| formula | symmetry | theory | result |
|---|---|---|---|
| NiPdO<sub>2</sub> | No. 166 | r2SCAN-L | density of states within about 0.2 eV of the Fermi level 0.610 states/eV per atom; mean Fermi velocity 2.981 10⁵ m/s |
| Zr<sub>3</sub>SSe<sub>3</sub>Te<sub>2</sub> | No. 156 | r2SCAN+SOC | density of states within about 0.2 eV of the Fermi level 0.196 states/eV per atom |